Y4Au3Li (space group P4/mmm, tetragonal), +2.4% (001) biaxial strain, out-of-plane dimension fixed by DFT (LDA) => density of states within about 0.2 eV of the Fermi level 0.725 states/eV per atom, energy relative to the unstrained cell 13.01 meV/atom, mean in-plane stress, positive in tension 3.841 GPa
TaRu2Co (space group P4/mmm, tetragonal) by PBEsol+SOC => density of states within about 0.2 eV of the Fermi level 1.124 states/eV per atom
VIr2Zn (space group P4/mmm, tetragonal), (001) in-plane biaxial strain of -2% by vdW-DF-C09 => density of states within about 0.2 eV of the Fermi level 0.772 states/eV per atom, mean Fermi velocity 4.963 10⁵ m/s
Hf4AgN2S (space group P-6m2, hexagonal) by HISS => density of states within about 0.2 eV of the Fermi level 0.294 states/eV per atom
BaRh3B2 (space group P6/mmm), -1% biaxial strain in the (0001) plane by DFT-HSE06 => density of states within about 0.2 eV of the Fermi level 0.243 states/eV per atom, energy relative to the unstrained cell 3.864 meV/atom, mean in-plane stress, positive in tension -4.499 GPa
AgPd (space group I41/amd) by DFT-PBEsol => density of states within about 0.2 eV of the Fermi level 0.383 states/eV per atom, Drude plasma energy (mean over directions) 4.668 eV, Drude plasma energy (in the basal plane) 4.812 eV, Drude plasma energy (along c) 4.367 eV, resistivity times mean free path, ρλ (mean over directions) 17.28 10⁻¹⁶ Ω m², resistivity times mean free path, ρλ (in the basal plane) 16.77 10⁻¹⁶ Ω m²
YTi2Al6 (space group P6/mmm), on the lattice of YSc2Al6 by DFT-HSE06 => density of states within about 0.2 eV of the Fermi level 0.401 states/eV per atom
NbPt3 (space group P4/mmm, tetragonal), using the MoPt3 cell parameters by optB88-vdW => density of states within about 0.2 eV of the Fermi level 0.737 states/eV per atom, mean Fermi velocity 6.067 10⁵ m/s